Simulation summary

## Si(100)-(2×1), with one NH2 and one H on each dimer, and every NH2 on the same side of the row, recoil ejection of Si(NH2) from the surface, kick along the outward normal to the group Si(NH2) as a whole, which has 3 Si-Si bonds to the surface and whose Si lies 2.25 Å below the highest atom, 1.18 nm² cell at 0 K, one trajectory after a recoil of 8.5 eV
r²SCAN molecular dynamics results
height gain of the Si(NH2) after 8.71 fs: 0.520 Å
height gain of the Si(NH2) after 17.71 fs: 1.00 Å
height gain of the Si(NH2) after 29.71 fs: 1.52 Å
height gain of the Si(NH2) after 44.71 fs: 2.03 Å
height gain of the Si(NH2) after 62.31 fs: 2.54 Å
height gain of the Si(NH2) after 82.21 fs: 3.03 Å